amorphous InGaZnO4, O atom (of a hydroxyl; neighbours Ga at 1.89 Å (which has 4 O), Zn at 2.01 Å (5 O); H at 0.971 Å; 0.97 Å from the defect) at interstitial H (charge +1; as a hydroxyl; nearest metals Zn at 2.2 Å, Ga at 2.4 Å, In at 2.7 Å, Ga at 2.8 Å and In at 2.9 Å)
functional: LAK on r²SCAN geometries
remark: such values missed their lab check; a learned potential made the glass
¹⁷O QCC (C_Q): -6.67 MHz
asymmetry parameter η of the electric field gradient tensor: 0.45